We ran r2SCAN+rVV10 on pristine MgO(100) after adsorption of 11.4 HCl/nm² (1.41 nm² supercell) (remark: a rebuilt layer, which a real surface needn't reach) and found that its vacuum level offset between the modified and unmodified surfaces (modified minus unmodified), referenced to the bulk-like region of the slab is 2.97 eV.
When Si0.5Ge0.5(100)-(2×1), with one H on each dimer atom, after replacing 4.9 H per nm² by Cl (1.23 nm² cell) is calculated with RPBE//r2SCAN+rVV10 (remark: one random arrangement of the alloy; r2SCAN+rVV10 missed its lab check on level shifts), the vacuum level offset between the modified and unmodified surfaces (modified minus unmodified), referenced to the bulk-like region of the slab is 0.98 eV.
We ran HSE06//r2SCAN+rVV10 on the surface obtained by adsorbing 7.5 HF per nm² on bare a-HfO$_{2}$ (1.20 nm² supercell) (remark: a rebuilt layer, which a real surface needn't reach; one patch of a glass that a learned potential made) and found that its vacuum level offset between the modified and unmodified surfaces (modified minus unmodified), referenced to the bulk-like region of the slab is 0.46 eV.
We ran RPBE//r2SCAN+rVV10 on the β-Si$_{3}$N$_{4}$(0001) surface bearing 6.0 NH$_{2}$ and 6.0 NH per nm², with 2.7 HF per nm² adsorbed (1.50 nm² supercell) and found that its vacuum level offset between the modified and unmodified surfaces (modified minus unmodified), referenced to the bulk-like region of the slab is 0.50 eV.
We ran rev-vdW-DF2//r2SCAN+rVV10 on Si(110):H, one H on each top Si atom, after substituting Cl for 4.8 H per nm² (1.25 nm² supercell) (remark: r2SCAN+rVV10 missed its lab check on level shifts) and found that its vacuum level offset between the modified and unmodified surfaces (modified minus unmodified), referenced to the bulk-like region of the slab is 0.78 eV.
We ran r2SCAN+rVV10 on initially unpassivated AlN(10-10) with hydrogen adsorbed to an areal density of 2.2 atoms/nm² (0.93 nm² supercell) and found that its vacuum level offset between the modified and unmodified surfaces (modified minus unmodified), referenced to the bulk-like region of the slab is 0.23 eV.
When fluorinated monoclinic ZrO2(001), with 7.5 bridging F per nm², after adsorbing 1.9 HF per nm² (1.07 nm² cell) is calculated with r2SCAN+rVV10, the vacuum level offset between the modified and unmodified surfaces (modified minus unmodified), referenced to the bulk-like region of the slab is 0.25 eV.
We ran RPBE//r2SCAN+rVV10 on the initially bare rutile TiO$_{2}$(110) surface at HF coverage of 3.5 nm⁻² (1.15 nm² supercell) (remark: a rebuilt layer, which a real surface needn't reach; sensitive to the slab's thickness) and found that its vacuum level offset between the modified and unmodified surfaces (modified minus unmodified), referenced to the bulk-like region of the slab is 0.07 eV.
When the surface obtained by adsorbing 5.4 HCl per nm² on bare a-Al$_{2}$O$_{3}$ (1.11 nm² supercell) is calculated with rev-vdW-DF2//r2SCAN+rVV10 (remark: a rebuilt layer, which a real surface needn't reach; one patch of a glass that a learned potential made), the vacuum level offset between the modified and unmodified surfaces (modified minus unmodified), referenced to the bulk-like region of the slab is 1.25 eV.
When monolayer MoS2, after adsorbing 11.5 Cl per nm² (1.40 nm² cell) is calculated with r2SCAN+rVV10 (remark: a rebuilt layer, which a real surface needn't reach), the vacuum level offset between the modified and unmodified surfaces (modified minus unmodified), referenced to the bulk-like region of the slab is 0.99 eV.
We ran rev-vdW-DF2//r2SCAN+rVV10 on initially bare wurtzite ZnO(10-10), after replacing 1.5 O per nm² by 2 Cl each (1.34 nm² cell) and found that its vacuum level offset between the modified and unmodified surfaces (modified minus unmodified), referenced to the bulk-like region of the slab is 0.48 eV.
When initially bare Ge(100), with buckled dimers (p(2×2)), after adsorbing 1.6 HBr per nm² (1.28 nm² cell) is calculated with RPBE//r2SCAN+rVV10 (remark: r2SCAN+rVV10 missed its lab check on level shifts), the vacuum level offset between the modified and unmodified surfaces (modified minus unmodified), referenced to the bulk-like region of the slab is 0.46 eV.
When initially bare bixbyite In2O3(111), after replacing 6.8 O per nm² by S (1.78 nm² supercell) is calculated with rev-vdW-DF2//r2SCAN+rVV10, the vacuum level offset between the modified and unmodified surfaces (modified minus unmodified), referenced to the bulk-like region of the slab is 0.88 eV.
We ran rev-vdW-DF2//r2SCAN+rVV10 on rearranged amorphous SiO$_{2}$ with free OH groups after adsorption of 4.1 HCl/nm² (1.45 nm² supercell) (remark: a rebuilt layer, which a real surface needn't reach; one patch of a glass that a learned potential made) and found that its vacuum level offset between the modified and unmodified surfaces (modified minus unmodified), referenced to the bulk-like region of the slab is 0.21 eV.
When initially bare GaN(10-10), after adsorbing 1.0 HCl per nm² (0.99 nm² cell) is calculated with RPBE//r2SCAN+rVV10, the vacuum level offset between the modified and unmodified surfaces (modified minus unmodified), referenced to the bulk-like region of the slab is 0.47 eV.